Crystal	Symmetry	System	Functional	Remark	Result
ScAgAl	P-6m2, #187	-	DFT-HSE06	-	N(E) within ~0.2 eV of EF 0.576 states/eV per atom; avg. Fermi velocity vF 5.107 10⁵ m/s; Hill-averaged shear modulus GH 53.64 GPa; E_VRH 133.6 GPa; elastic tensor component C11 183.2 GPa; elastic tensor component C12 57.91 GPa
IrCu₂	C2/m, #12	-	PBEsol+SOC	-	N(E) within ~0.2 eV of EF 1.026 states/eV per atom
NbTiPtSe₆	P3m1, #156	-	HSE06+D3(BJ)	-	N(E) within ~0.2 eV of EF 0.286 states/eV per atom
Cr₂Ta₂C₃	C2/m, #12	-	r2SCAN+rVV10	-	N(E) within ~0.2 eV of EF 0.454 states/eV per atom
In₄N₂PBi	P3m1, #156	-	DFT-PBEsol	-	N(E) within ~0.2 eV of EF 0.233 states/eV per atom
BaAgInGa₂	Imm2, #44	-	DFT-r2SCAN	-	N(E) within ~0.2 eV of EF 0.368 states/eV per atom; Drude plasma energy ħω_p averaged over directions 5.351 eV; mean ρ0 × λ over crystal directions 14.85 10⁻¹⁶ Ω m²
Ni5Ag	P4/mmm	on the lattice of Pd5Ag	DFT-r2SCAN	doubtful: a control may not isolate what it is meant to, or may not be quite as described	N(E) within ~0.2 eV of EF 0.991 states/eV per atom; degree of spin polarisation around EF -65.59 %; highest spin moment of any atom 0.864 μ_B
MgSr₂Al₇	P-4m2, #115	-	DFT-HSE06	doubtful	N(E) within ~0.2 eV of EF 0.221 states/eV per atom
TaTi₂SiC₄	P3m1, #156	-2.4% strain along the [0001] axis, no transverse cell relaxation	revTPSS	-	N(E) within ~0.2 eV of EF 0.259 states/eV per atom
A15 Nb₃Rh	-	-	DFT (LDA)	-	N(E) within ~0.2 eV of EF 0.803 states/eV per atom
YIrCoSi₂	I-4m2, #119	-	DFT-HSE06	-	N(E) within ~0.2 eV of EF 0.232 states/eV per atom; Hill-averaged shear modulus GH 118.0 GPa; E_VRH 288.7 GPa; elastic tensor component C11 320.7 GPa; elastic tensor component C12 109.9 GPa; elastic tensor component C13 102.8 GPa
InAl₄P₃N₂	R3m, #160	-	SCAN	-	N(E) within ~0.2 eV of EF 0.053 states/eV per atom